Simulation summary

Calculations on Pb4Os6O19 (I23) with r²SCAN yield a width of the hyperbolic energy window of 0.00 eV, a chroma in the L*a*b* color space of 9, a lightness L* of 61, an a* of 8, a yellowness (b*) of 4 and a lowest plasma energy ħω_p over all polarisations of 0.49 eV.